DFT results

orthorhombic indium titanate in Pnma by DFT (r2SCAN) -> bulk elastic modulus 183 GPa
hexagonal Ti<sub>3</sub>GeN<sub>2</sub> in P6<sub>3</sub>/mmc by DFT (r2SCAN) -> bulk elastic modulus 210 GPa